DFT results

WC predicts that a neutral Cu monovacancy in Ga2CuV in P4/mmm (supercell size: 32 atoms) has an average DOS within approximately ±0.4 eV of the Fermi level of 0.445 states/eV per atom.

r²SCAN predicts that ordered Hf0.25Zr0.75As0.0625P0.9375 in I4/mmm has an average DOS within approximately ±0.4 eV of the Fermi level of 0.435 states/eV per atom.

LDA predicts that a Cu-on-Co substitution in CoV3 in Pm-3n (substitution level 1/8) has an average DOS within approximately ±0.4 eV of the Fermi level of 1.153 states/eV per atom.

vdW-DF2 predicts that a neutral O interstitial in ordered Hf0.2Zr0.8C in C2/m (supercell size: 30 atoms) has an average DOS within approximately ±0.4 eV of the Fermi level of 0.168 states/eV per atom.

r²SCAN gives Zn9CaSr2 in C2/m an average DOS within approximately ±0.4 eV of the Fermi level of 0.437 states/eV per atom.

HSE03 predicts that La substituting for W in W in Im-3m (12.5% La) has an average DOS within approximately ±0.4 eV of the Fermi level of 0.503 states/eV per atom.

HSE gives an As-on-P substitution (site 1 of 3) in W2P3 in C2/m (substitution level 1/18) an average DOS within approximately ±0.4 eV of the Fermi level of 0.245 states/eV per atom.

BEEF-vdW gives an O-on-N substitution (next to 2 Ta, 3 Ti and 1 Zr) in TaTi2ZrN4 in P2/m (substitution level 1/16) an average DOS within approximately ±0.4 eV of the Fermi level of 0.406 states/eV per atom.

HSE predicts that Hf substituting for Y (site 1 of 2) in YSi3 in I4/mmm (12.5% Hf) has an average DOS within approximately ±0.4 eV of the Fermi level of 0.308 states/eV per atom.

r²SCAN gives Bi3Pt2Te in P-3 an average DOS within approximately ±0.4 eV of the Fermi level of 0.438 states/eV per atom.

MS0 predicts that In2Ru2LaB in P4/mmm has an average DOS within approximately ±0.4 eV of the Fermi level of 0.371 states/eV per atom.

LDA gives a neutral Cu vacancy (7-fold site) in AgCu8Se6 in R-3 (30-atom cell) an average DOS within approximately ±0.4 eV of the Fermi level of 0.591 states/eV per atom.

BEEF-vdW gives W3Nb in P42/mmc an average DOS within approximately ±0.4 eV of the Fermi level of 0.670 states/eV per atom.

GGA-PBEsol gives Sn2Ge5 in P1 an average DOS within approximately ±0.4 eV of the Fermi level of 0.077 states/eV per atom.

BEEF-vdW predicts that HfSb in P213 has an average DOS within approximately ±0.4 eV of the Fermi level of 0.420 states/eV per atom.

rev-vdW-DF2 gives Ta2SnPtSe8 in P3m1 an average DOS within approximately ±0.4 eV of the Fermi level of 0.348 states/eV per atom.